Computed values

With r2SCAN meta-GGA, we obtain for the (110) surface plane of Mg3ScNi4 (P4/mmm) (6.5 Å thick film) a mean distance to the nearest neighbour of 2.566 Å, a distance between the film's outermost nuclei of 4.616 Å and a shortest distance between two atoms of 2.472 Å.
Calculations on the (11-20) surface plane of Cs3GaF6 (R-3) (6.7 Å thick film) with HSE06 hybrid DFT yield a mean distance to the nearest neighbour of 2.200 Å, a distance between the film's outermost nuclei of 5.030 Å and a shortest distance between two atoms of 1.868 Å.
With HSE06 hybrid DFT, we obtain for the (010) surface plane of Pb3Sn2Se5 (Immm) (9.1 Å thick film) a mean distance to the nearest neighbour of 2.950 Å, a distance between the film's outermost nuclei of 6.026 Å and a shortest distance between two atoms of 2.894 Å.
With r2SCAN+D3(BJ), we obtain for a 2D sheet of ordered GaSe0.75S0.25 (Cm) (thickness of 2 layers) a mean distance to the nearest neighbour of 2.406 Å, a height between the outermost atoms of 12.80 Å and a mean spacing of the layers of 8.001 Å.